Calculated properties

When HgNaRbCl4 in P2_1/m, #11 is calculated with r²SCAN+rVV10, the electric field gradient Vzz at Hg is -27.4 ×10²¹ V/m², the quadrupole asymmetry parameter for mercury is 0.65, the magnitude of CQ(Hg) is 256 MHz and the maximum mercury nuclear quadrupole resonance (NQR) frequency is 137 MHz. When Mn on V's site in V2O5 in Cc (site 4a at 0 0.13 0) is calculated with r²SCAN with HSE06 band edges, the ZPL energy for hole capture by the +1 charge state is 1.59 eV, the Franck–Condon shift for hole capture at charge +1 is 0.81 eV, the average phonon energy ⟨ħω⟩ for hole trapping at a defect of charge +1 is 78 meV, the lower bound on the electron–phonon coupling strength (Huang–Rhys S) for hole capture at defect charge +1 is 10.4, the classical hole capture barrier (q = +1) is 0.19 eV and the emission peak energy for radiative hole capture in charge state +1 is 0.78 eV.